Compound & System & Functional & Remark & Result \\
\hline
amorphous MoN with one added Pd atom & geometry-optimized from the largest cavities, site average & RPBE on r2SCAN geometries & the same calculation in r2SCAN missed its lab check; a learned potential made the glass; some hops end in hardly any well; the glass settled further at some sites; single hops understate the barrier to diffusion & barrier of the easiest single hop 1.09 eV \\
amorphous W50Si20N30 with one added Pd atom & geometry-optimized from the largest cavities, site average & PBEsol on r2SCAN geometries & the same calculation in r2SCAN missed its lab check; a learned potential made the glass; other atoms move most in some hops; single hops understate the barrier to diffusion & barrier of the easiest single hop 1.52 eV; solution energy at the easiest hop's saddle (against bulk Pd) 1.32 eV \\
amorphous W36Si14N50 with one added Zr atom & geometry-optimized from the largest cavities, site average & r2SCAN meta-GGA & this method missed its lab check; a learned potential made the glass; some hops don't start from their lowest state; other atoms move most in some hops; single hops understate the barrier to diffusion & barrier of the easiest single hop 1.31 eV; solution energy at the easiest hop's saddle (against bulk Zr) -1.15 eV \\
an extra Pd atom in amorphous W4N & relaxed from the largest voids, mean over sites & r2SCAN meta-GGA & this method missed its lab check; a learned potential made the glass; some hops end in hardly any well; single hops understate the barrier to diffusion & barrier of the easiest single hop 2.02 eV \\
amorphous Ti35Al15N50 with one added Au atom & geometry-optimized from the largest cavities, site average & RPBE on r2SCAN geometries & the same calculation in r2SCAN missed its lab check; a learned potential made the glass; other atoms move most in some hops; the glass settled further at some sites; single hops understate the barrier to diffusion & barrier of the easiest single hop 2.27 eV; solution energy at the easiest hop's saddle (against bulk Au) 3.28 eV \\
an extra Mg atom in amorphous TaB2 & relaxed from the largest voids, mean over sites & RPBE on r2SCAN geometries & the same calculation in r2SCAN missed its lab check; a learned potential made the glass; other atoms move most in some hops; some hops don't start from their lowest state; single hops understate the barrier to diffusion & barrier of the easiest single hop 1.74 eV; solution energy at the easiest hop's saddle (against bulk Mg) 3.11 eV \\
an extra P atom in amorphous Mo2C & relaxed from the largest voids, mean over sites & RPBE on r2SCAN geometries & the same calculation in r2SCAN missed its lab check; a learned potential made the glass; single hops understate the barrier to diffusion & barrier of the easiest single hop 1.30 eV; solution energy at the easiest hop's saddle (against bulk P) 1.13 eV \\
an extra Si atom in amorphous Ni50Ta50 & relaxed from the largest voids, mean over sites & r2SCAN meta-GGA & this method missed its lab check; a learned potential made the glass; other atoms move most in some hops; single hops understate the barrier to diffusion & barrier of the easiest single hop 1.13 eV \\